Computed values

crystal & system & method & remark & Bader charge on the attacked In atom [e] & partial charge (Bader) on the leaving O [e] & partial charge (Bader) on the molecule's N [e] & QTAIM charge of the transferred H atom [e] \\
\hline
glassy In$_{2}$O$_{3}$ & reaction In-O + NH3 → In-NH2 + H-O of one molecule with one In-O bond, at one 2.1 Å bond picked for a low transition state, with the attacked In bonded to 5 O, and the leaving O to 4 In at angles of 109°, 122° and 123° to the bond, with the molecule beside it, before it reacts & r2SCAN+rVV10 & a learned potential made the glass; other bonds change too & 1.91 & -1.29 & -1.43 & 0.50 \\